Compound, Space group, Case, Theory, Remark, Result
Si, Fd-3m, "ordered alloy with Se on 1 of 16 Si sites, neutral Si15Se cell of symmetry R3m, in tension along [111], other stresses relaxed", r2SCAN meta-GGA, "the cell distorts with no load, and only one orientation of that was followed; a metastable form, as the cell has a lower one with no load", [1-10] lateral strain at a longitudinal tensile strain of 1% -0.2 %; [1-10] lateral strain at a longitudinal tensile strain of 2.5% -0.5 %; [1-10] lateral strain at a longitudinal tensile strain of 5% -0.9 %; [1-10] lateral strain at a longitudinal tensile strain of 7.5% -1.3 %; [1-10] lateral strain at a longitudinal tensile strain of 10% -1.6 %; [1-10] lateral strain at a longitudinal tensile strain of 12.5% -1.8 %
zinc sulfide ZnS, P63mc, "hexagonal wurtzite, tensile loading parallel to [10-10], cell otherwise free to deform", r2SCAN meta-GGA, -, transverse strain perpendicular to the loading direction and to [-12-10] at 1% tensile strain -0.2 %; transverse strain perpendicular to the loading direction and to [-12-10] at 2.5% tensile strain -0.5 %; transverse strain perpendicular to the loading direction and to [-12-10] at 5% tensile strain -1.0 %; transverse strain perpendicular to the loading direction and to [-12-10] at 7.5% tensile strain -1.6 %; transverse strain perpendicular to the loading direction and to [-12-10] at 10% tensile strain -2.2 %; transverse strain perpendicular to the loading direction and to [-12-10] at 12.5% tensile strain -2.7 %
intermetallic TaAl3, I4/mmm, "D0₂₂ type, tensile loading along [001] superimposed on 2 GPa hydrostatic tension held fixed, remaining stresses relaxed, stress and strain referred to the hydrostatically stretched state", r2SCAN meta-GGA, past the first instability in r2SCAN, transverse strain perpendicular to the loading direction and to [100] at 30% tensile strain -1.8 %
BAs, F-43m, "in compression along [100], other stresses relaxed", r2SCAN meta-GGA, -, transverse strain along [010] at 24% compressive strain 9.1 %; transverse strain along [010] at 26% compressive strain 10.3 %; transverse strain along [010] at 28% compressive strain 11.5 %; transverse strain along [010] at 30% compressive strain 12.7 %
titanium oxide TiO2, P42/mnm, "rutile-type, [100] uniaxial tension, all other stress components relaxed", r2SCAN meta-GGA, -, transverse strain perpendicular to the loading direction and to [010] at 1% tensile strain -0.1 %
zinc oxide ZnO, P63mc, "hexagonal wurtzite, tensile loading parallel to [2-1-13], cell otherwise free to deform", r2SCAN meta-GGA, -, [01-10] lateral strain at a longitudinal tensile strain of 1% -0.3 %; [01-10] lateral strain at a longitudinal tensile strain of 2.5% -0.8 %; [01-10] lateral strain at a longitudinal tensile strain of 5% -1.4 %; [01-10] lateral strain at a longitudinal tensile strain of 7.5% -2.0 %; [01-10] lateral strain at a longitudinal tensile strain of 10% -2.5 %; [01-10] lateral strain at a longitudinal tensile strain of 12.5% -2.9 %
niobium nitride NbN, Fm-3m, "tensile axis ∥ [211], all other σij = 0", r2SCAN meta-GGA, "in r2SCAN the structure is unstable, or nearly so, even before it's strained", transverse strain perpendicular to the loading direction and to [01-1] at 27.5% tensile strain -9.9 %
Co, Fm-3m, "tensile axis ∥ [100], all other σij = 0", DFT (PBEsol), past the first instability in PBEsol, [010] lateral strain at a longitudinal tensile strain of 45% -7.1 %; [010] lateral strain at a longitudinal tensile strain of 47.5% -7.3 %
CoAl, Pm-3m, "in tension along [100], other stresses relaxed", r2SCAN meta-GGA, "run without spin, though a magnetic state lies lower at the highest stress", transverse strain perpendicular to the loading direction and to [010] at 1% tensile strain -0.3 %; transverse strain perpendicular to the loading direction and to [010] at 2.5% tensile strain -0.7 %; transverse strain perpendicular to the loading direction and to [010] at 5% tensile strain -1.4 %; transverse strain perpendicular to the loading direction and to [010] at 7.5% tensile strain -2.2 %; transverse strain perpendicular to the loading direction and to [010] at 10% tensile strain -2.9 %; transverse strain perpendicular to the loading direction and to [010] at 12.5% tensile strain -3.5 %
Ru, P63/mmc, "ordered alloy with Cd on 1 of 16 Ru sites, cell formula Ru15Cd, SG P-6m2, charge 0, tensile axis [0001], other σij = 0", r2SCAN meta-GGA, "run without spin, though a magnetic state lies lower at the highest stress", [2-1-10] lateral strain at a longitudinal tensile strain of 1% -0.2 %; [2-1-10] lateral strain at a longitudinal tensile strain of 2.5% -0.6 %; [2-1-10] lateral strain at a longitudinal tensile strain of 5% -1.1 %; [2-1-10] lateral strain at a longitudinal tensile strain of 7.5% -1.5 %; [2-1-10] lateral strain at a longitudinal tensile strain of 10% -2.0 %; [2-1-10] lateral strain at a longitudinal tensile strain of 12.5% -2.4 %
Mo, Im-3m, "ordered alloy with Ti on 1 of 16 Mo sites, neutral Mo15Ti supercell, space group Pm-3m, uniaxial tension along [100], transverse stresses relaxed", r2SCAN meta-GGA, -, [010] lateral strain at a longitudinal tensile strain of 1% -0.3 %; [010] lateral strain at a longitudinal tensile strain of 2.5% -0.6 %; [010] lateral strain at a longitudinal tensile strain of 5% -1.3 %; [010] lateral strain at a longitudinal tensile strain of 7.5% -1.8 %; [010] lateral strain at a longitudinal tensile strain of 10% -2.4 %; [010] lateral strain at a longitudinal tensile strain of 12.5% -3.2 %
intermetallic PtAl2, Fm-3m, "fluorite phase, compressive loading parallel to [111], uniaxial stress condition", r2SCAN meta-GGA, -, transverse strain perpendicular to the loading direction and to [1-10] at 0.8% compressive strain 0.3 %; transverse strain perpendicular to the loading direction and to [1-10] at 2% compressive strain 0.7 %; transverse strain perpendicular to the loading direction and to [1-10] at 4% compressive strain 1.4 %; transverse strain perpendicular to the loading direction and to [1-10] at 6% compressive strain 2.1 %
SiC, F-43m, "under a constant hydrostatic pressure of 4 GPa, in tension along [100], other stresses relaxed, stress and strain counted from the hydrostatic state", r2SCAN meta-GGA, -, [010] lateral strain at a longitudinal tensile strain of 15% -2.4 %; [010] lateral strain at a longitudinal tensile strain of 17.5% -2.5 %; [010] lateral strain at a longitudinal tensile strain of 20% -2.6 %; [010] lateral strain at a longitudinal tensile strain of 22.5% -2.6 %; [010] lateral strain at a longitudinal tensile strain of 25% -2.5 %; [010] lateral strain at a longitudinal tensile strain of 27.5% -2.4 %
gallium phosphide GaP, P63mc, "hexagonal wurtzite, tensile loading parallel to [0001], cell otherwise free to deform", r2SCAN meta-GGA, -, [2-1-10] lateral strain at a longitudinal tensile strain of 15% -1.1 %; [2-1-10] lateral strain at a longitudinal tensile strain of 16.2% -1.1 %; [2-1-10] lateral strain at a longitudinal tensile strain of 17.5% -1.1 %
SiO2, P42/mnm, "rutile-type structure, in tension along [001], other stresses relaxed", r2SCAN meta-GGA, -, [100] lateral strain at a longitudinal tensile strain of 1% -0.3 %; [100] lateral strain at a longitudinal tensile strain of 2.5% -0.7 %; [100] lateral strain at a longitudinal tensile strain of 5% -1.4 %; [100] lateral strain at a longitudinal tensile strain of 7.5% -2.0 %; [100] lateral strain at a longitudinal tensile strain of 10% -2.6 %; [100] lateral strain at a longitudinal tensile strain of 12.5% -3.1 %
W, Im-3m, "ordered alloy with As on 1 of 16 W sites, neutral W15As supercell, space group Pm-3m, uniaxial tension along [100], transverse stresses relaxed", r2SCAN meta-GGA, -, transverse strain perpendicular to the loading direction and to [010] at 1% tensile strain -0.3 %; transverse strain perpendicular to the loading direction and to [010] at 2.5% tensile strain -0.8 %; transverse strain perpendicular to the loading direction and to [010] at 5% tensile strain -1.5 %; transverse strain perpendicular to the loading direction and to [010] at 7.5% tensile strain -2.3 %; transverse strain perpendicular to the loading direction and to [010] at 10% tensile strain -3.1 %; transverse strain perpendicular to the loading direction and to [010] at 12.5% tensile strain -3.9 %